Relaxed structures from a DFT study of the reaction PH2* → PH* + H* (decomposition of an adsorbed fragment; the group's H moves to a surface Sb atom that is three or more bonds from its site, and its P atom bonds to a surface Ga atom that is two bonds from its site) at two bonded surface atoms (Ga-PH2 and Sb-H) on otherwise clean GaSb(110)

They can include metastable forms and reference structures, such as a clean host or a free molecule. Learned potentials proposed many of the starting structures, and made any amorphous part.

A slab (Ga30H15PSb30), relaxed in r2SCAN+rVV10 with the first 24 atoms held:
76
Lattice="12.9505 0 0 0 12.2098 0 0 0 25" pbc="T T F"
H 2.158 3.586 6
H 6.475 3.586 6
H 10.792 3.586 6
H 2.158 9.691 6
H 6.475 9.691 6
H 10.792 9.691 6
H 0 0.906 6.122
H 4.317 0.906 6.122
H 8.634 0.906 6.122
H 0 7.011 6.122
H 4.317 7.011 6.122
H 8.634 7.011 6.122
Ga 0 0 7.404
Ga 4.317 0 7.404
Ga 8.634 0 7.404
Sb 2.158 4.579 7.404
Sb 6.475 4.579 7.404
Sb 10.792 4.579 7.404
Ga 0 6.105 7.404
Ga 4.317 6.105 7.404
Ga 8.634 6.105 7.404
Sb 2.158 10.684 7.404
Sb 6.475 10.684 7.404
Sb 10.792 10.684 7.404
Ga 2.159 2.96 9.498
Ga 6.472 2.973 9.519
Ga 10.792 2.97 9.519
Ga 2.167 9.08 9.522
Ga 6.474 9.078 9.518
Ga 10.788 9.078 9.517
Sb 4.318 1.44 9.581
Sb 12.949 1.44 9.579
Sb 8.63 1.45 9.571
Sb 4.319 7.548 9.582
Sb 0.002 7.559 9.57
Sb 8.632 7.551 9.577
Sb 2.168 4.487 11.662
Sb 6.473 4.477 11.706
Sb 10.787 4.485 11.704
Ga 4.329 6.02 11.722
Ga 8.625 6.015 11.712
Ga 12.948 6.007 11.689
Sb 2.162 10.572 11.723
Sb 6.482 10.578 11.71
Sb 10.777 10.59 11.7
Ga -0.001 12.103 11.708
Ga 4.324 12.107 11.714
Ga 8.626 12.132 11.706
Sb 8.619 1.485 13.849
Ga 2.177 2.929 13.804
Sb 12.941 7.601 13.812
Sb 4.357 1.445 13.87
Sb 12.94 1.456 13.852
Ga 10.788 3.007 13.921
Sb 4.333 7.498 13.893
Sb 8.617 7.553 13.87
Ga 2.214 9.081 13.946
Ga 6.445 9.093 13.929
Ga 10.764 9.115 13.918
Ga 6.476 3.059 13.962
Ga 12.759 5.654 15.52
Ga 0.011 11.651 15.516
Ga 8.635 11.679 15.508
Ga 8.591 5.56 15.575
Ga 4.329 11.638 15.551
Sb 2.212 4.617 15.86
Ga 4.514 6.062 16.121
Sb 10.744 4.24 16.314
Sb 6.452 4.268 16.321
Sb 2.156 10.362 16.295
Sb 6.503 10.366 16.285
Sb 10.791 10.383 16.268
H 2.01 3.544 17.172
P 4.303 7.484 17.991
H 3.093 6.899 18.453
H 5.109 6.654 18.82

A slab (Ga30H15PSb30), relaxed in r2SCAN+rVV10 with the first 24 atoms held:
76
Lattice="12.9505 0 0 0 12.2098 0 0 0 25" pbc="T T F"
H 2.158 3.586 6
H 6.475 3.586 6
H 10.792 3.586 6
H 2.158 9.691 6
H 6.475 9.691 6
H 10.792 9.691 6
H 0 0.906 6.123
H 4.317 0.906 6.123
H 8.634 0.906 6.123
H 0 7.011 6.123
H 4.317 7.011 6.123
H 8.634 7.011 6.123
Ga 0 0 7.404
Ga 4.317 0 7.404
Ga 8.634 0 7.404
Sb 2.158 4.579 7.404
Sb 6.475 4.579 7.404
Sb 10.792 4.579 7.404
Ga 0 6.105 7.404
Ga 4.317 6.105 7.404
Ga 8.634 6.105 7.404
Sb 2.158 10.684 7.404
Sb 6.475 10.684 7.404
Sb 10.792 10.684 7.404
Ga 2.156 2.964 9.513
Ga 6.472 2.965 9.508
Ga 10.792 2.97 9.518
Ga 2.152 9.081 9.525
Ga 6.475 9.076 9.512
Ga 10.806 9.079 9.517
Sb -0.001 1.44 9.584
Sb 4.312 1.438 9.582
Sb 8.632 1.448 9.569
Sb 0.004 7.542 9.583
Sb 4.314 7.557 9.571
Sb 8.64 7.561 9.571
Sb 2.16 4.504 11.682
Sb 6.489 4.485 11.68
Sb 10.789 4.476 11.701
Ga 4.332 6.008 11.689
Ga 8.643 6.023 11.699
Ga 12.932 6.018 11.727
Sb 2.148 10.555 11.742
Sb 6.472 10.582 11.697
Sb 10.792 10.593 11.701
Ga 0.012 12.126 11.733
Ga 4.301 12.101 11.713
Ga 8.634 12.11 11.687
Sb 8.671 1.442 13.827
Ga 2.234 2.973 13.843
Sb 4.292 7.54 13.832
Sb 4.38 1.449 13.867
Sb 0.01 1.503 13.883
Ga 6.536 2.999 13.876
Ga 10.786 3.049 13.95
Sb 12.893 7.508 13.882
Sb 8.621 7.558 13.855
Ga 6.456 9.091 13.906
Ga 10.796 9.108 13.909
Ga 2.097 9.06 13.974
Ga 8.602 5.533 15.513
Ga 4.315 11.638 15.532
Ga 0.002 11.672 15.529
Ga 8.639 11.654 15.51
Ga 4.678 5.921 15.842
Sb 1.719 4.508 16.054
Ga 12.509 6.101 16.081
Sb 6.519 4.171 16.253
Sb 10.691 4.242 16.305
Sb 2.15 10.374 16.304
Sb 6.48 10.351 16.264
Sb 10.796 10.371 16.27
H 1.483 3.239 17.17
H 12.725 7.016 17.321
P 3.148 5.963 17.581
H 3.805 4.853 18.189
